First-principles data

Within r2SCAN meta-GGA, GaIr4Y2Ge3 in P-4m2 is found to have a density of states at the Fermi energy of 0.56 per eV per atom.
Within r²SCAN+rVV10, IrLa4AsTe2 in P2/m is found to have a density of states at the Fermi energy of 0.57 per eV per atom.